We ran r²SCAN+rVV10 on Ti2Nb2S5 [#194] and found that its density is 4.98 g/cm³, its cohesive energy is 5.80 eV/atom and its states at Fermi level is 0.165 per eV per atom.